Simulation summary

bare Ge(001)-2×1, band of the symmetric Si-Cl stretch of Cl bonded to Si (one mode per cell) at the reacting site after the step SiH2Cl2(g) → SiHCl2* + H* (at the two atoms of one dimer (bare Ge and bare Ge)), in-plane cell area of 2.6 nm² / r²SCAN+rVV10 (remark: the product may have lower forms) / vibrational frequency in the harmonic approximation 516 cm^-1 / harmonic freq. (deuterated, H → D) 501 cm^-1
amorphous InGaZnO4 surface with 6.9 OH groups per nm², band of the Ga-O stretch of O bonded to Ga and Mo (mixed with the symmetric Mo-O stretch of O bonded to Ga and Mo; the lower in wavenumber of 2 such; one mode per cell) at the reacting site after the step O-H* + O-MoO2Cl* → (O)2MoO2* + HCl (earlier: MoO2Cl2 binds at O-H and loses Cl as HCl), in-plane cell area of 1.2 nm² / PBEsol (remark: such values missed their lab check in r2SCAN+rVV10; one small patch, and a learned potential made the glass; the product may have lower forms) / vibrational frequency in the harmonic approximation 464 cm^-1
unpassivated Si(100) reconstructed into asymmetric dimers with p(2×2) periodicity, band of the C-H stretch of CH3 bonded to N (mixed with the antisymmetric C-H stretch of CH3 bonded to N; the higher in wavenumber of 2 such; one mode per cell) at the reacting site after the step HfCp(NMe2)3 → Hf(C5H5)(NMe2)2* + NMe2*, in-plane cell area of 1.2 nm² / PBEsol (remark: the product may have lower forms) / vibrational frequency in the harmonic approximation 2913 cm^-1
gallium arsenide (GaAs), nearest-neighbor Si_Ga–N_As pair, charge -1, Cs symmetry, local vibrational mode: the 3rd highest of 5 / PBEsol at r²SCAN's lattice / ω_harm (64-site cell, 1 k-point) 325 cm^-1
SiO2(101) (α-cristobalite, 4.9 single silanols/nm²), band of the antisymmetric deformation of CH3 bonded to two Al (2 modes per cell) at the reacting site after the step O-SiMe3* + Al2Me6 → O-Al2Me5* + SiMe4 (earlier: SiMe3(NMe2) binds at O-H and loses NMe2 as HNMe2), in-plane cell area of 1.6 nm² / rev-vdW-DF2 (remark: such values missed their lab check in r2SCAN+rVV10; the product may have lower forms) / intensity-weighted band center in the harmonic approximation 1381 cm^-1
adsorbate-free Ru(0001), loss peak (mostly the C-O stretch of CO bonded to Ru) in the infrared difference spectrum (after less before, reacting groups only, field normal to the surface, 20 cm-1 line width) of the step W(CO)5* → W(CO)4* + CO* (earlier: W(CO)6 dissociates at its bond to CO), in-plane cell area of 1.0 nm² / r²SCAN+rVV10 (remark: such values missed their lab check in r2SCAN+rVV10; the product may have lower forms) / vibrational frequency in the harmonic approximation 2007 cm^-1
adsorbate-free W(110), band of the C-H stretch of CH3 bonded to Si and W (mixed with the antisymmetric C-H stretch of CH3 bonded to N; the higher in wavenumber of 2 such; 2 modes per cell) at the reacting site after the step SiMe3(NMe2) → SiMe3* + NMe2*, in-plane cell area of 1.1 nm² / r²SCAN+rVV10 (remark: such values missed their lab check in r2SCAN+rVV10; the product may have lower forms) / intensity-weighted band center in the harmonic approximation 3023 cm^-1 / ν_anh (Morse estimate) 2891 cm^-1 / harmonic freq. (deuterated, H → D) 2193 cm^-1
3C-SiC [F-43m], Al on Si's site next to interstitial H, 3C polytype, charge 0, Cs symmetry, local vibrational mode: the 3rd highest of 3, a bend or wag of H across its bond to C, in a phonon gap / RPBE at r²SCAN's lattice (remark: its lab check passed, but had no case like this) / vibrational frequency in the harmonic approximation 679 cm^-1
hexagonal La2O3 [P-3m1], Hf on La's site next to N on O's site, charge 0, at a 4-fold site of O, C3v symmetry, local vibrational mode: the highest of 3, mainly a stretch of Hf-N / RPBE at r²SCAN's lattice (remark: its lab check passed, but had no case like this) / vibrational frequency in the harmonic approximation 731 cm^-1
C [Fd-3m], Al on C's site next to O on C's site, charge -2, C1 symmetry, local vibrational mode: the only one, mainly a stretch of C-O / RPBE at r²SCAN's lattice / vibrational frequency in the harmonic approximation 1514 cm^-1
o-hafnium oxide [Pca2_1], nearest-neighbor Sr_Hf–N_O pair, charge +2, at a 3-fold site of O, C1 symmetry, local vibrational mode: the 2nd highest of 2, an asymmetric O-N-O stretch / r2SCAN (remark: its lab check passed, but had no case like this) / vibrational frequency in the harmonic approximation 950 cm^-1 / harmonic vibrational frequency with the defect's ¹⁴N replaced by ¹⁵N 931 cm^-1 / ¹⁸O-labelled mode wavenumber in the harmonic approximation (label replacing one ¹⁶O at 1.37 Å from the N of the defect) 934 cm^-1
zinc selenide (ZnSe), nearest-neighbor Va_Zn–Al_Zn pair, charge -1, Cs symmetry, local vibrational mode: the 3rd highest of 3 / r2SCAN / vibrational frequency in the harmonic approximation 335 cm^-1 / ω_harm (64-site cell, 1 k-point) 344 cm^-1
β-Si3N4(0001) with 6.0 NH2/nm² and 6.0 NH/nm², gain peak (mostly the scissor of NH2 bonded to Hf and Si) in the infrared difference spectrum (after less before, reacting groups only, field normal to the surface, 20 cm-1 line width) of the step N-HfCl3* + NH3 → N-HfCl2(NH2)* + HCl (earlier: HfCl4 binds at N-H and loses Cl as HCl), in-plane cell area of 1.5 nm² / r²SCAN+rVV10 (remark: such values missed their lab check in r2SCAN+rVV10; the product may have lower forms) / vibrational frequency in the harmonic approximation 1528 cm^-1
2H-molybdenum disulfide [P6_3/mmc], nearest-neighbor Ti_Mo–N_S pair, 2H polytype, at the measured lattice, charge -1, Cs symmetry, local vibrational mode: the 2nd highest of 5, mainly a stretch of Ti-N / PBEsol / vibrational frequency in the harmonic approximation 569 cm^-1
adsorbate-free Mo(110), band of the symmetric Mo-N stretch of N bonded to two C and two Mo (mixed with the motion of the slab's own bonds; one mode per cell) at the reacting site after the step SiMe3(NMe2) → SiMe3* + NMe2*, in-plane cell area of 1.1 nm² / r²SCAN+rVV10 (remark: such values missed their lab check in r2SCAN+rVV10; the product may have lower forms) / vibrational frequency in the harmonic approximation 314 cm^-1 / harmonic freq. (deuterated, H → D) 290 cm^-1
cubic Y2O3 [Ia-3], Si on Y's site next to a vacancy of O, charge +3, C1 symmetry, local vibrational mode: the 2nd highest of 4 / HSE06 at r²SCAN's lattice (remark: its lab check passed, but had no case like this) / vibrational frequency in the harmonic approximation 811 cm^-1
α-tin monoxide [P4/nmm], nearest-neighbor N_O–In_Sn pair, charge -1, Cs symmetry, local vibrational mode: the highest of 2 / HSE06 at r²SCAN's lattice (remark: its lab check passed, but had no case like this) / vibrational frequency in the harmonic approximation 580 cm^-1
adsorbate-free Ir(111), band of the Mo-Cl stretch of Cl bonded to Mo (one mode per cell) at the reacting site after the step MoO2Cl2 → MoO2Cl* + Cl*, in-plane cell area of 1.0 nm² / r²SCAN+rVV10 (remark: such values missed their lab check in r2SCAN+rVV10; the product may have lower forms) / vibrational frequency in the harmonic approximation 422 cm^-1
AlN(10-10), with one NH2 on each top Al and one H on each top N, band of the Al-N stretch of NH2 bonded to Al (mixed with the rock of NH2 bonded to Al; motion of the slab's own bonds; 5 modes per cell) at the reacting site after the step N-H* + MoO2Cl2 → N-MoO2Cl* + HCl, 0.9 nm² cell / r²SCAN+rVV10 (remark: the product may have lower forms) / intensity-weighted band center in the harmonic approximation 745 cm^-1 / harmonic freq. (deuterated, H → D) 691 cm^-1
hydroxylated α-Al2O3(0001), with 15.3 bridging OH per nm², band of the rock of CH3 bonded to Al (mixed with the bend of OH bonded to two Al; the lower in wavenumber of 2 such; one mode per cell) at the reacting site after the step O-SiMe3* + AlMe3 → O-AlMe2* + SiMe4 (earlier: SiMe3(NMe2) binds at O-H and loses NMe2 as HNMe2), 1.4 nm² cell / r²SCAN+rVV10 (remark: such values missed their lab check in r2SCAN+rVV10; the product may have lower forms; less sure, as it couples to atoms that were held) / vibrational frequency in the harmonic approximation 635 cm^-1
gallium nitride (GaN), nearest-neighbor Be_Ga–As_N pair, charge +1, Cs symmetry, local vibrational mode: the 2nd highest of 7 / PBEsol at r²SCAN's lattice (remark: the structure may be metastable in r2SCAN; the structure changed as it relaxed; may lie within the host's longitudinal optical band) / vibrational frequency in the harmonic approximation 751 cm^-1
indium phosphide (InP), nearest-neighbor Va_P–N_P pair, charge +1, C1 symmetry, local vibrational mode: the 2nd highest of 3 / PBEsol at r²SCAN's lattice (remark: the structure may be metastable in r2SCAN) / ω_harm (64-site cell, 1 k-point) 409 cm^-1
gallium phosphide (GaP), nearest-neighbor Si_Ga–O_P pair, charge 0, Cs symmetry, local vibrational mode: the 3rd highest of 6 / PBEsol at r²SCAN's lattice / ω_harm (64-site cell, 1 k-point) 425 cm^-1
adsorbate-free Al(111), band of the antisymmetric Mo-O stretch of O bonded to Al and Mo (mixed with the Al-O stretch of O bonded to Al and Mo; one mode per cell) at the reacting site after the step MoO2Cl2 → MoO2Cl* + Cl*, in-plane cell area of 1.1 nm² / PBEsol (remark: such values missed their lab check in r2SCAN+rVV10; the product may have lower forms) / vibrational frequency in the harmonic approximation 666 cm^-1